DFT results

| compound | system | theory | remark | net spin moment of the cell [μB] | largest spin moment on one atom [μB] |
|---|---|---|---|---|---|
| zinc-blende Si₀.₅Ge₀.₅ | neutral Ge vacancy defect (v_{Ge}), 32-atom cell | GGA-PBE | doubtful: the moment doesn't fit the electron count, so bands are partly filled on this k-mesh | 0.667 | 0.038 |
| Sb₂Se₂Te | Si substituting for Sb (Si_{Sb}) (next to 6 Se) in a sheet, under -1.6% of biaxial strain in its plane, 12.5% Si | DFT-LDA | doubtful | 0.332 | 0.048 |